According to DFT-r2SCAN, a Ti atom occupying a Fe lattice site in monoclinic FeSO4F (space group No. 15) (1 of 4 replaced) (remark: not the ground state) has a length of lattice vector a of 7.398 Å, a lattice parameter b of 7.098 Å, a c lattice constant of 7.389 Å, a mean dopant-site bond length (CN = 6) of 1.923 Å and a relative change in mean atomic volume of 1.425 %.
At the HSEsol level, a (100)-oriented orthorhombic AlSiP3 surface (space group No. 62) (11.7 Å thick) (remark: doubtful: the cells may differ in a second way, such as a distortion that only some of them made, so their differences needn't come from the stated change) shows a computed minimum direct band gap of 1.017 eV.